First-principles data

P-doped InGaZnO4 (R3m, 11.1% of Ga sites substituted, 1.4×10²¹ cm⁻³), Ga, Zn in separate layers, ordered array of neutral dopants, undoped-host r2SCAN cell, site point group Cs / DFT (r2SCAN) (remark: not checked against measurements; the cell's shape limits the site symmetry; another form is close in energy, and other methods may prefer it) / mean P nearest-neighbour bond length 1.678 Å / length of the shortest bond to phosphorus 1.610 Å / max. P NN distance 1.823 Å / displacement of the P atom from its ideal lattice site 0.04 Å / mean bond distance between the atom to be replaced and its first neighbours in the perfect host crystal 1.932 Å